We ran r2SCAN on Mg2(SeO3)(TeO3) [Pmn21, orthorhombic] and found that its energy of formation is -1.8 eV/atom. We ran r2SCAN on HgAl2S4 [I-4] and found that its energy of formation is -1.0 eV/atom. When MnFe2O4 (spinel, Fd-3m) is measured, the formation enthalpy is -292.8 kcal/mol (298 K, galvanic cell EMF). We ran r2SCAN+U on manganese ferrite [C2/m, monoclinic] and found that its energy of formation is -1.8 eV/atom. We ran r2SCAN+U on LiNiOF [P4/nmm, tetragonal] and found that its energy of formation is -2.2 eV/atom. We ran r2SCAN+rVV10 on Tl2AgSbSe4 [R3m, rhombohedral] and found that its energy of formation is -0.3 eV/atom. We ran r2SCAN+U on K2Fe3O6 [C2/m, monoclinic] and found that its energy of formation is -1.6 eV/atom. We ran r2SCAN+rVV10 on KNi4Se2 [Cmmm, orthorhombic] and found that its energy of formation is -0.4 eV/atom. In experiments on Ag2GeS3 (Cmc21), the formation enthalpy is -198 kJ/mol (298 K, EMF). When Ag2GeS3 [Cc] is calculated with HSE06, the energy of formation is -0.3 eV/atom. When Tl2CuF4 [C2/m] is calculated with r2SCAN, the energy of formation is -1.9 eV/atom. We ran r2SCAN on SrAg2(CN)4 [I4/mmm, tetragonal] and found that its energy of formation is 0.0 eV/atom. We ran PBE on OsCu3Al4 [Im-3m, cubic] and found that its energy of formation is -0.3 eV/atom. We ran PBE on Nb2IrB2 [Cmmm] and found that its energy of formation is -0.7 eV/atom. We ran PBE on LiSc2Al9 [P4/mmm] and found that its energy of formation is -0.3 eV/atom. Measurements on Cs2MoO4 (Pnma) find a formation enthalpy of -1514.6 kJ/mol. We ran HSE06 on cesium molybdate [Fddd, orthorhombic] and found that its energy of formation is -2.1 eV/atom. When Sr3AlO4F [I4/mcm, tetragonal] is calculated with r2SCAN, the energy of formation is -3.4 eV/atom. When ZnVO3 [I4mm, tetragonal] is calculated with r2SCAN, the energy of formation is -2.2 eV/atom. When Ag4(AsO4)Cl [P21, monoclinic] is calculated with r2SCAN+rVV10, the energy of formation is -0.7 eV/atom. When Li5CuAs2 [Pmma] is calculated with r2SCAN+rVV10, the energy of formation is -0.7 eV/atom. When ThFeAsN [P4/nmm, tetragonal] is calculated with r2SCAN, the energy of formation is -1.3 eV/atom. When aluminum metaphosphate [P-6c2, hexagonal] is calculated with r2SCAN, the energy of formation is -2.5 eV/atom. We ran HSE06 on La3ZnAlS7 [P63, hexagonal] and found that its energy of formation is -1.9 eV/atom. When Cs8Lu3Al5O16 [P21, monoclinic] is calculated with r2SCAN, the energy of formation is -2.8 eV/atom. Measurements on GeO2 (phase not stated) find a formation enthalpy of -131.7 kcal/mol (298 K). When germanium dioxide [Cmc21, orthorhombic] is calculated with r2SCAN, the energy of formation is -1.7 eV/atom. As measured, Rb2O (Fm-3m) has a formation enthalpy of -330.1 kJ/mol (constant-enthalpy free-energy fit from 298 K). When antifluorite Rb2O [Fm-3m] is calculated with r2SCAN+rVV10, the energy of formation is -1.1 eV/atom.